Computed values

bcc Nb Σ3[1-10](110)/(114) ATGB | r2SCAN meta-GGA | shortest Nb-Nb distance 2.46 Å